Calculated properties

According to DD-r²SCAN, C on Si's site next to C on Si's site in alpha-quartz SiO2 (P3221) (in its lowest form at each charge) (remark: depends on the cell's size; the pair may not be bound; not checked against measurements) has a transition level above valence band (+1/0) of 4.39 eV, a pressure coefficient of the transition level's height above the valence band (+1/0) of -245 meV/GPa and a pressure coefficient of the transition level's depth below the conduction band (+1/0) of 374 meV/GPa.
At the HSE06 ΔSCF on r²SCAN geometries level, a Zn atom (neighbours O at 1.87, 1.87 and 1.93 Å; nearest metal In at 3.04 Å; 2.4 Å from the defect) at an O vacancy (charge +2; the missing O was bonded to 2 In and 2 Zn; nearest metals Zn at 2.4 Å, In at 2.5 Å, Zn at 2.7 Å, In at 2.8 Å and Zn at 2.9 Å) in amorphous oxide of In and Zn in the atomic ratio 1:1 (remark: not checked against measurements; a learned potential made the glass; without the cell's charged background, about 0.2 eV higher per unit of positive charge) shows a core-level Zn 2p binding-energy shift (relative to its element's mean in the defect-free film) of 1.01 eV.
At the HSE06 level, S on O's site next to Ta on Hf's site in monoclinic HfO2 (P21/c) (in its lowest form at each charge) (remark: not checked against measurements) shows a change in formation energy at a hydrostatic volume change of -1.5% (charge +1, Fermi level at the valence band top) of 3 meV, a change in formation energy at a hydrostatic volume change of +1.5% (charge +1, Fermi level at the valence band top) of -45 meV, a change in formation energy at -2% biaxial strain in the (001) plane (charge +1, Fermi level at the valence band top) of 362 meV, a change in formation energy at +2% biaxial strain in the (001) plane (charge +1, Fermi level at the valence band top) of -388 meV, a change in formation energy at -1% strain under uniaxial stress along [100] (charge +1, Fermi level at the valence band top) of -41 meV and a change in formation energy at +1% strain under uniaxial stress along [100] (charge +1, Fermi level at the valence band top) of 30 meV.
At the r²SCAN+rVV10//rev-vdW-DF2 level, the elementary step *SiH2Cl2 → *SiHCl2 + *H on Si-terminated C54-TiSi2(111) in the presence of 4.4 preadsorbed CH3CH(CH3)O per nm² (slab cell with a surface area of 1.36 nm²) (remark: not checked against measurements; the surface itself rearranges; the layer rearranges into a lower form than its reference; an adsorbed state may be short-lived; the layer rearranges into a higher form than its reference, and a lower one may exist; the layer has a lower arrangement that the search missed; the search may have missed a lower arrangement of the layer) shows a reaction energy (each species adsorbed separately) of 0.45 eV.
According to r2SCAN, diffusion of interstitial S in TaSi2 (P6222, No. 180) (S substitutional on a Si site by kick-out in the ground state, highest saddle of [001] migration, S coordinated by 4 Si + 4 Ta, host Si atoms off their lattice sites) has a vibrational energy ħω of S in the fixed host (lowest of three modes) of 25 meV, a vibrational energy ħω of S in the fixed host (middle of three modes) of 37 meV and a vibrational energy ħω of S in the fixed host (highest of three modes) of 38 meV.
At the transition-state theory on PBEsol with r²SCAN+rVV10's prefactor level, the Pd monomer at an A step (square microfacet) on Os(0001) (remark: the same calculation in r2SCAN+rVV10 missed its lab check on barriers) shows a rate per path of hopping along the step's foot (25 °C) of 0.83 s⁻¹, a rate per path of hopping along the step's foot (100 °C) of 310 s⁻¹, a rate per path of hopping along the step's foot (250 °C) of 270000 s⁻¹ and a rate per path of hopping along the step's foot (400 °C) of 1.1e+07 s⁻¹.
At the B3LYP-D4/C-PCM with no outer waters level, aqueous [Ce(CH3O3S)(H2O)8]²⁺ (tricapped trigonal prismatic, doublet, ligand bound by 1 sulfuryl O; ligand, in any protonation state: methanesulfonate) shows a highest harmonic wavenumber of 3839 cm-1.
At the optB88-vdW on rev-vdW-DF2 geometries level, an ordered monolayer of the carboxylic acid C7HF5O2 (R-COOH → RCOO* + H*, R = pentafluorophenyl, H* on a surface anion) on bare AlN(10-10) (3.24 molecules per nm², 2 per cell) (remark: not checked against measurements) shows a reaction energy per molecule (from the uncoated surface and the gas, negative if favourable) of -5.26 eV.
According to r²SCAN+rVV10, an O vacancy near the interface of SiO2 on Si0.25Ge0.75(001) at its own lattice constant (0.1 Å into the Si0.25Ge0.75 from interface 1, total charge 0, reaction: Si-Si + H2 → Si-H + H-Si) (remark: one path at one site in one model; may include a change elsewhere in the stack; the reactants have a lower arrangement; not checked against measurements) has a forward barrier of 2.18 eV and a reaction energy (final less initial state) of 0.21 eV.
According to r²SCAN+rVV10, the band of the C-C stretch of CH3 bonded to C (mixed with the C-C stretch of C bonded to three C and Ru; skeletal bend at Ru bonded to six C and O; the lower in wavenumber of 2 such; one mode per cell) at the reacting site after the step Ru(dmbd)(CO)3 → Ru(dmbd)(CO)2* + CO (dmbd = 2,3-dimethylbutadiene) on hydroxyl-terminated α-Al2O3(0001) (15.3 μ-OH/nm²) (1.4 nm² per periodic cell) (remark: such values missed their lab check in r2SCAN+rVV10; the product may have lower forms) has a harmonic wavenumber of 739 cm-1 and a harmonic wavenumber with D in place of H of 656 cm-1.
At the r²SCAN+rVV10//rev-vdW-DF2 level, WOCl4 on Si-terminated tetragonal WSi2(112) in the presence of preadsorbed iodine (5.6 × 10¹⁴ atoms/cm²) (slab cell with a surface area of 1.24 nm²) (remark: the same calculation in rev-vdW-DF2 missed its lab check on clean surfaces; the surface itself rearranges; the layer rearranges into a higher form than its reference, and a lower one may exist; an adsorbed state may be short-lived; the layer has a lower arrangement that the search missed; may include a further rebuilding of the surface; the clean surface was searched harder than the layer; it binds differently on the clean surface) shows a change in adsorption energy from the clean surface (positive if weaker) of 1.55 eV.
According to PBEsol on r²SCAN+rVV10 geometries, a (001)-oriented ferroelectric PbZr0.5Ti0.5O3 film (P4mm) sandwiched between short-circuited cobalt-terminated CoAl(001) electrodes (17 cation planes thick, ending in PbO, ordered alloy, CsCl-type CoAl strained to fit the film, abrupt single-domain model) (remark: the same calculation in HSE06 missed its lab check; sensitive to spin) has an electron barrier (interface that the polarization points away from) of 1.06 eV, an electron barrier (interface that the polarization points toward) of 0.32 eV, a hole barrier (interface that the polarization points away from) of 1.33 eV and a hole barrier (interface that the polarization points toward) of 2.08 eV.
According to PBEsol, the band of the Si-Cl stretch of Cl bonded to Si (one mode per cell) at the reacting site after the step BCl3(g) → BCl2* + Cl* (at the two atoms of one dimer (bare Si and bare Si)) on otherwise H-covered Si(001)-2×1 (2.4 nm² cell) (remark: the product may have lower forms) has a harmonic wavenumber of 515 cm-1.
At the r²SCAN on r²SCAN+rVV10 geometries level, a Cl atom (bonded to Si of the surface) of reacted ClF3 (split into Cl (on Si) and 3 × F (on Si)) on dimerized (100) face of Si0.5Ge0.5, each dimer carrying OH on its silicon atom and H on its germanium atom, with the OH groups zigzagging from side to side along the row (0.82 nm⁻² coverage) (remark: one random arrangement of the alloy; other products may be lower) shows a Bader charge of Cl (ground state) of -0.75 e, a Bader charge of Cl (with the core hole, counting its charge) of 0.02 e and an adsorbate's gain of Bader electrons with the core hole (which overstates the charge transfer) of 0.23.
At the RPBE on r²SCAN geometries level, Os migration by the vacancy mechanism in Ir (Fm-3m) (on Ir's site, paired with a vacancy of Ir) shows a magnetic moment of Os (at the transition state) of 0.44 μB.
According to binary-encounter-Bethe (BEB) theory on Hartree-Fock orbitals with an ωB97M-V threshold, gaseous GaHCl2 (name: dichlorohydridogallium) (remark: this method missed its lab check) has a peak total electron-impact ionization cross section of 9.35 Å².
According to RPBE, Zr substituting for Cu at the (211) twin boundary in θ-CuAl2 (1 solute atom per 0.74 nm²) (remark: not checked against measurements; a lower, rearranged form isn't counted; may depend strongly on the coverage) has a Rice-Wang change in the work of separation per solute atom (negative if embrittling) (solute left where the cleavage finds it) of 0.42 eV.
According to r2SCAN, Pd on Ti's site in rutile TiO2 (P42/mnm) (net spin 1 μB at charge -1 and 2 μB at charge -2) (remark: a lower electronic state was found; depends on the cell's size; such barriers missed their lab check, and real ones can be far lower) has a classical capture barrier from the configuration-coordinate curves (electron capture at charge -1) of 0.01 eV and a Marcus capture barrier (electron capture at charge -1) of 0.01 eV.
At the ωB97M-V/SMD//B3LYP-D4 level, the aqueous oxidation of the Si-H bond of SiH2(NH2)-H (a cluster model of hydrogen-rich nitride or polysilazane) by peracetic acid (3 further explicit waters, etchant at 1 mol/L, multistep oxidation) (remark: this method missed its lab check) shows a Gibbs energy of the reactant complex relative to the separated reactants (25 °C) of 20.9 kJ/mol, a Gibbs energy of the intermediate relative to the separated reactants (adduct, 25 °C) of -22.6 kJ/mol, a Gibbs energy of the second transition state relative to the separated reactants (H-O forms, Si-H breaks and O-O breaks, 25 °C) of 45.0 kJ/mol and a Gibbs energy of the product complex relative to the separated reactants (25 °C) of -460.8 kJ/mol.
At the optB86b-vdW on r²SCAN geometries level, Rh diffusing by the vacancy mechanism in Ti2N (P42/mnm, No. 136) (on the Ti sublattice, in a pair with one Ti vacancy) (remark: the same calculation in r2SCAN missed its lab check) shows an activation energy of diffusion at a fixed vacancy concentration of 1.68 eV.
According to binary-encounter-Bethe (BEB) theory on G0W0 levels//ωB97X-D3(BJ), gaseous AsO (name: arsenic monoxide) (remark: this method missed its lab check) has a peak total electron-impact ionization cross section of 5.34 Å².
At the harmonic transition-state theory on r²SCAN+rVV10//rev-vdW-DF2 level, the reaction TiBr4* → TiBr3* + Br* on Al-terminated γ-TiAl(110) precovered with 17.5 Al per nm² (slab cell with a surface area of 1.37 nm²) (remark: the same calculation in rev-vdW-DF2 missed its lab check on clean surfaces' barriers; the energy of spin polarization is rev-vdW-DF2's; the slab's lower magnetic state isn't used; may be too fast, as any rise to the separated fragments isn't counted) shows a log10 of the forward rate constant in s⁻¹ (200 °C) of 10.9, a log10 of the forward rate constant in s⁻¹ (300 °C) of 11.2, a log10 of the forward rate constant in s⁻¹ (400 °C) of 11.5 and a log10 of the reaction probability per collision from the gas (300 °C) of 0.0.
According to PBEsol, polar orthorhombic HfO2 (space group 29) with cation-site Li at 6.25% and compensating O vacancies on 4.69% of the O sublattice (zero stress, single Hf30Li2O61 SQS, lowest-energy unconstrained switching path found, 32 f.u. reversed) (remark: not checked against measurements) has a switching barrier of 13.4 meV per formula unit.
According to PW6B95-D3(BJ) on a saddle from the learned potential OrbMol-v2, the gas-phase formation of Co(CH3)(CO)3 and Al(CH2CHCH2)(CH3)2 from Co(CH2CHCH2)(CO)3 and Al(CH3)3 via ligand exchange (remark: not checked against measurements; DFT didn't confirm this saddle) has a transition-state electronic energy relative to the separated reactants (singlet path, step 1 of 2) of 41.2 kJ/mol.